First-principles data

We ran r2SCAN+U on RbCuPdF5 (Imma) and found that its calculated band-gap energy is 0.50 eV.

When KPuGeO5 (C2/c) is calculated with DFT-HSE06, the calculated band-gap energy is 2.22 eV.

When K3RuCl2F6 (P-3m1) is calculated with DFT-r2SCAN, the calculated band-gap energy is 1.30 eV.

We ran r2SCAN+U on Ca2Fe(BO3)2 (C2/m) and found that its calculated band-gap energy is 3.18 eV.

When K2AgF4 (P21/c) is calculated with DFT-HSE06, the calculated band-gap energy is 3.00 eV.

We ran r2SCAN+rVV10 on AuSb2Xe2F12 (P-1) and found that its calculated band-gap energy is 1.04 eV.

We ran r2SCAN+rVV10 on C4H10N2O2 (Pnma) and found that its calculated band-gap energy is 4.81 eV.

We ran DFT-HSE06 on MgZrO3 (Pnma) and found that its calculated band-gap energy is 5.65 eV.

When Hg2SnF8 (C2/m) is calculated with DFT-HSE06, the calculated band-gap energy is 3.37 eV.

When Mg3In2S6 (R3) is calculated with DFT-HSE06, the calculated band-gap energy is 2.69 eV.

We ran DFT-HSE06 on C15H12O7 (P-1) and found that its calculated band-gap energy is 3.52 eV.

We ran DFT-r2SCAN on BaRuOF4 (Pbcm) and found that its calculated band-gap energy is 0.59 eV.

When AgVF6 (C2/m) is calculated with DFT-r2SCAN, the calculated band-gap energy is 1.10 eV.

When Ba2DyPaS6 (P21/c) is calculated with DFT-HSE06 (remark: 4f levels left out), the calculated band-gap energy is 3.15 eV.

When CrP3O9 (P-6c2) is calculated with DFT-HSE06, the calculated band-gap energy is 5.50 eV.

When C16H14Cl2O3 (P21) is calculated with r2SCAN+rVV10, the calculated band-gap energy is 2.63 eV.

When Pd2SnGe (Pmn21) is calculated with DFT-r2SCAN, the calculated band-gap energy is 0.00 eV.

When AgCrZrS4 (Imma) is calculated with DFT-HSE06, the calculated band-gap energy is 1.41 eV.

When HfZr3N4 (Pm-3m) is calculated with DFT-HSE06, the calculated band-gap energy is 0.00 eV.

When CuMn2(PO4)3 (P-1) is calculated with r2SCAN+U, the calculated band-gap energy is 0.92 eV.

We ran DFT-HSE06 on SrCoP (P213) and found that its calculated band-gap energy is 0.00 eV.

When Cu3As (Pmmn) is calculated with DFT-HSE06, the calculated band-gap energy is 0.00 eV.

We ran r2SCAN+rVV10 on TlAg2Np3S8 (R3m) and found that its calculated band-gap energy is 0.00 eV.

We ran DFT-HSE06 on KNaZrSe3 (C2/c) and found that its calculated band-gap energy is 2.19 eV.

When β-RbSmMo2O8 is calculated with DFT-HSE06 (remark: 4f levels left out), the calculated band-gap energy is 5.11 eV.

We ran DFT-HSE06 on LaZrSe3 (Cmcm) and found that its calculated band-gap energy is 0.00 eV.

Experiment gives BaMoO4 (scheelite, I41/a) an optical gap of 4.5 eV (powder, ball-milled 5 h at 500 rpm, crystallite size 24 nm, UV-Vis absorption). We ran DFT-HSE06 on BaMoO4 (P21/m) and found that its calculated band-gap energy is 5.60 eV.

We ran DFT-HSE06 on K2CuMnS4 (Fddd) and found that its calculated band-gap energy is 0.89 eV.

When Cs3Sm2AcSe6 (C2/m) is calculated with r2SCAN+rVV10 (remark: 4f levels left out), the calculated band-gap energy is 2.30 eV.

We ran DFT-HSE06 on BaMg2CrN4 (Pmn21) and found that its calculated band-gap energy is 2.60 eV.

When Tm2Ni12P7 (P-6) is calculated with DFT-r2SCAN (remark: 4f levels left out), the calculated band-gap energy is 0.00 eV.

When Sr2AgAuSb2 (P-6m2) is calculated with DFT-HSE06, the calculated band-gap energy is 0.00 eV.